Simulation summary

Re-substituted 2H-MoSe2 (P63/mmc, 4.17% of Mo replaced, N_Re = 6.7×10²⁰ cm⁻³) (bulk layered crystal, periodic array of neutral dopants, at the undoped r2SCAN+rVV10 lattice, no spin-orbit coupling) was studied in HSE06 on r2SCAN+rVV10 geometries (remark: this method missed its lab check; the sampled k-points may miss some valleys), where its Drude effective mass of the pure host with as many conduction electrons on a homogeneous positive background equals 0.614 m_e and its unscreened ωp of the jellium-compensated pristine host at equal electron concentration equals 1.23 eV.

Within rev-vdW-DF2, the band of the antisymmetric Hf-N stretch of N bonded to two C and Hf (mixed with the skeletal bend at N bonded to two C and Hf; rock of CH3 bonded to N; one mode per cell) at the reacting site after the step Hf(NMe2)4 → Hf(NMe2)3* + NMe2* on Ru(0001), with a quarter layer of O in hcp hollows (2×2) (1.0 nm² cell) (remark: such values missed their lab check in r2SCAN+rVV10; the product may have lower forms) is found to have a ν̃_harm of 516 cm^-1.

The reaction O-H* + O-SnMe(NMe2)2* → (O)2SnMe(NMe2)* + HNMe2 (later ligand exchange; following O-H* + SnMe(NMe2)3 → O-SnMe(NMe2)2* + HNMe2; the grafted Sn is bonded to one O of the surface) on a-SiO2 at a surface coverage of 4.1 OH/nm² (1.45 nm² cell) was studied in transition-state theory on r2SCAN+rVV10 (remark: this method missed its lab check on barriers; a higher saddle may lie on the way; one patch of a glass that a learned potential made; the products lie above the transition state), where its log₁₀(k/s⁻¹) for barrier crossing at 100 °C equals 7.0, its log₁₀(k/s⁻¹) for barrier crossing at 200 °C equals 8.0, its log₁₀(k/s⁻¹) for barrier crossing at 300 °C equals 8.7 and its log₁₀(k/s⁻¹) for barrier crossing at 400 °C equals 9.2.

a shorted Hf0.5Zr0.5O2-based FeCAP (Pca21 phase, (111) orientation) with Pt(111) electrodes (8 cation planes thick, ordered alloy, fcc Pt strained to fit the film, abrupt single-domain model, polarization counted from cubic fluorite, at the interface that the polarization points away from) was studied in r2SCAN+rVV10 (remark: not checked against measurements; an electrode reconstructed), where its surface density of contacts between the film's Zr and the electrode's Pt equals 11.0 per nm², its minimum Zr(film)–Pt(electrode) interatomic distance d_min equals 3.08 angstrom and its mean contact distance between the film's zirconium and the electrode's platinum atoms equals 3.41 angstrom.

Within r2SCAN on r2SCAN+rVV10 geometries, the reaction Si-O + H2S → Si-SH + H-O of one molecule with one Si-O bond in organosilicate glass (SiCOH) with one methyl group to each Si (modelled as Si22C22O33H66) (at one 1.65 Å bond picked for a low product, with the attacked Si bonded to 3 O and 1 C, and the leaving O to 2 Si at an angle of 128° to the bond) (remark: not checked against measurements; the glass is a bond-switching model) is found to have a pre-reaction complex (PRC) formation energy from the free gas molecule and the empty glass host of 0.06 eV.

one H2 molecule on free-standing monolayer 1H-MoS2 with two neighbouring S vacancies in the upper face was studied in RPBE-D3(0) on r2SCAN+rVV10 geometries (remark: r2SCAN+rVV10 missed its lab check on the few such cases measured; the molecule can also react with the sheet), where its signed depth of the upper-side physisorption well (negative if bound) equals -0.080 eV.

SiH2Cl2(ads) → SiHCl2(ads) + H(ads) over Si-precovered (14.4 per nm²) Ru/Si-terminated RuSi(110) of the CsCl type (0.97 nm² cell) was studied in RPBE//rev-vdW-DF2 (remark: the reactant is unbound in this method, so this means little), where its activation energy from the adsorbed reactant equals 0.83 eV.

Within rev-vdW-DF2, H elimination from cyclo[CH2CH2CH2CH2CH2]* to cyclo[CH2CH2CH2CH2CH]* + H* on HfSi(210) with Si termination (axes b < c < a) (remark: this method missed its lab check) is found to have an activation energy from the adsorbed reactant of 0.94 eV and a transition-state energy referenced to the vapour-phase reactant of 0.35 eV.